DFT results

- B2 LiMg in Pm-3m: DFT (PBEsol) (remark: doubtful: the cell and its end members may not have kept one structure) enthalpy of mixing ΔH_mix with respect to pure Im-3m lithium and Im-3m magnesium -73.24 meV/atom